{"compound": "DyCuOSe (102) surface", "space_group": "P4/nmm", "method": "r2SCAN+rVV10", "specific surface energy [J m-2]": 0.9}
{"compound": "TbScTe (101) surface", "space_group": "P4/nmm", "method": "PBEsol", "specific surface energy [J m-2]": 1.1}
{"compound": "Sc3Zr2N4", "space_group": "C2/m", "system": "(103) surface", "method": "r²SCAN", "specific surface energy [J m-2]": 1.5}
{"compound": "CCl2F2 (351) surface", "space_group": "Fdd2", "method": "r2SCAN+rVV10", "specific surface energy [J m-2]": 0.1}
{"compound": "HoAlO3 (110) surface", "space_group": "Pm-3m", "method": "r²SCAN", "specific surface energy [J m-2]": 1.2}
{"compound": "SrCaCoN2", "space_group": "C2/m", "system": "(010) surface", "method": "r²SCAN", "specific surface energy [J m-2]": 0.7}
{"compound": "BaSn3S4 (110) surface", "space_group": "P21/c", "method": "r2SCAN+rVV10", "specific surface energy [J m-2]": 0.4}
{"compound": "Li3TbP2", "space_group": "P-3m1", "system": "(01-12) surface", "method": "r²SCAN", "specific surface energy [J m-2]": 0.8}
{"compound": "Ni4Nb2O9 (11-26) surface", "space_group": "P-3c1", "method": "r2SCAN+U", "specific surface energy [J m-2]": 1.3}
{"compound": "ordered ScMg0.5Zn1.5 (01-18) surface", "space_group": "P-3m1", "method": "r²SCAN", "specific surface energy [J m-2]": 1.4}
{"compound": "Na3Ag3Ga8 (011) surface", "space_group": "Immm", "method": "r²SCAN", "specific surface energy [J m-2]": 0.7}
{"compound": "Nb4MoMn (113) surface", "space_group": "P4/mmm", "system": "spin-restricted", "method": "r²SCAN", "specific surface energy [J m-2]": 2.8}